HSE06 predicts that cubic perovskite BaMoO3 (space group Pm-3m) (+1% uniaxial strain along [001]) (remark: without LO-TO splitting) has a highest Γ-point phonon frequency of 550 cm-1.
PBEsol gives CaRh2TlSi (space group I4mm, No. 107) (at a pressure of 5 GPa) (remark: without LO-TO splitting) a highest Γ-point phonon frequency of 403 cm-1.
MACE-MPA-0 (machine-learned potential) gives CrCo5 (space group P4/mmm, No. 123) (remark: without LO-TO splitting) a highest Γ-point phonon frequency of 226 cm-1.
r²SCAN predicts that Ca2Cu2Sn (space group Cmmm, No. 65) (using the Y2Cu2Sn cell parameters) (remark: without LO-TO splitting) has a highest Γ-point phonon frequency of 213 cm-1.